1. Ga$_{2}$O$_{3}$ in the amorphous phase, undefected: r2SCAN with semicore states (remark: such values missed their lab check; a learned potential made the glass) average magnitude of the ⁷¹Ga quadrupole coupling constant C_Q, maximum of 8 quenched samples 18.8 MHz, 1σ variation of the mean ⁷¹Ga C_Q magnitude across 8 quenched samples 0.5 MHz
2. amorphous In-Ga oxide (In:Ga = 2:1), 24 Ga atoms, defect-free, quenched sample 8: r2SCAN with semicore states (remark: such values missed their lab check; a learned potential made the glass) average magnitude of the ⁷¹Ga quadrupole coupling constant C_Q over all Ga atoms 16.2 MHz, mean gallium-71 quadrupolar coupling magnitude C_Q for the 10 atoms with 4 oxygen nearest neighbours 16.0 MHz, mean gallium-71 quadrupolar coupling magnitude C_Q for the 12 atoms with 5 oxygen nearest neighbours 14.9 MHz
3. amorphous In-Ga oxide (In:Ga = 3:1), defect-free: r2SCAN with semicore states (remark: such values missed their lab check; a learned potential made the glass) average magnitude of the ⁷¹Ga quadrupole coupling constant C_Q, maximum of 8 quenched samples 19.7 MHz, 1σ variation of the mean ⁷¹Ga C_Q magnitude across 8 quenched samples 1.4 MHz
4. amorphous indium gallium zinc oxide with an atomic ratio of In:Ga:Zn = 1:2:1, 36 Ga atoms, melt-quench model no. 8, without defects: r2SCAN with semicore states (remark: such values missed their lab check; a learned potential made the glass) average magnitude of the ⁷¹Ga quadrupole coupling constant C_Q over all Ga atoms 15.6 MHz, mean gallium-71 quadrupolar coupling magnitude C_Q for the 18 atoms with 4 oxygen nearest neighbours 15.9 MHz, mean gallium-71 quadrupolar coupling magnitude C_Q for the 16 atoms with 5 oxygen nearest neighbours 15.1 MHz